[BLYP] Ge₅SSe₃Te in R3m: electron band mass = 0.28 m0
[AM05] Cs₄Ca₂Cl₄I₃Br in Amm2: electron band mass = 0.35 m0
[EV93] AcScTeO₆ in P312: electron band mass = 0.62 m0
[HISS] ZrS2Br2 in P-1, sheet, 2 layers: electron band mass = 3.02 m0